{"formula": "HfZrO4", "sg": "Pc", "case": "Sr on Hf's site next to Sr on Hf's site, polar orthorhombic phase, Hf and Zr in alternate (001) planes, charge -1, spin 1/2, about C1 symmetry, nucleus: Hf with 7 O at 2.03 to 2.22 Å, 2.11 Å from the atom with the most spin", "xc": "PBEsol on HSE06 geometries", "remark": "this charge is never the stable one; the isotropic part lacks core polarization", "isotropic ¹⁷⁷Hf hyperfine coupling a [MHz]": -17.9, "axial ¹⁷⁷Hf hyperfine coupling b (A∥ = a + 2b) [MHz]": -0.68}
{"formula": "bare Rh(111)", "case": "band of the Rh-O stretch of O bonded to Mo and Rh (one mode per cell) at the reacting site after the step MoO2Cl* → MoO2* + Cl* (earlier: MoO2Cl2 dissociates at its bond to Cl), 1.0 nm² cell", "xc": "r²SCAN+rVV10", "remark": "such values missed their lab check in r2SCAN+rVV10; the product may have lower forms", "harmonic wavenumber [cm-1]": 350}
{"formula": "amorphous oxide with a metal composition of In:Ga:Zn = 2:1:2", "case": "O atom (bonded to 2 In and 1 Zn at 1.92 to 2.07 Å), quenched, defect-free, sample ID 7", "xc": "r²SCAN with semicore states", "remark": "such values missed their lab check; a learned potential made the glass", "quadrupole coupling C_Q of ¹⁷O [MHz]": 5.56}
{"formula": "clean Ru(0001)", "case": "ordered monolayer of the amine C18H39N (R-NH2 → RNH2*, R = octadecyl), 3.97 × 10¹⁴ molecules/cm², 1 per cell", "xc": "r²SCAN+rVV10 on rev-vdW-DF2 geometries", "remark": "this kind of calculation missed its lab check; such changes were mostly too negative", "change in work function on coating [eV]": -2.83}
{"formula": "N on Si's site with added H near the interface of SiO2 on Si0.75Ge0.25(001) strained to Si", "case": "in the Si0.75Ge0.25, 2.4 Å away from interface 1", "xc": "TASK", "remark": "one site in one model; shallow levels aren't counted; includes a wider rearrangement of the stack", "stable charge with the Fermi level at the VBM of Si0.75Ge0.25 [e]": 0.00, "stable charge with the Fermi level at the CBM of Si0.75Ge0.25 [e]": -1}
{"formula": "otherwise hydrogen-terminated diamond(110)", "case": "reaction SiH3* → SiH3(g) (desorption of a radical) at a surface C atom, neighbouring C capped by H, 1.07 nm² simulation cell", "xc": "ωB97M-V//r²SCAN+rVV10", "remark": "not checked against measurements", "desorption energy [eV]": 3.14}
{"formula": "Al", "sg": "Fm-3m", "case": "Cu-F pair (Cu on Al's site and F off-centre on a vacant Al site), 108-site supercell", "xc": "RPBE on rescaled r²SCAN geometries", "remark": "the same calculation in r2SCAN missed its lab check on indium's pairs in Cu and Ag; may include binding to the vacancy beside F; may not be converged with the k-mesh", "binding energy (of the most stable configuration found, positive if they attract) [eV]": 0.080}
{"formula": "gaseous CH3I", "case": "name: iodomethane", "xc": "binary-encounter-Bethe (BEB) theory on G0W0 levels//ωB97X-D3(BJ)", "remark": "this method missed its lab check", "peak total electron-impact ionization cross section [Å²]": 8.84}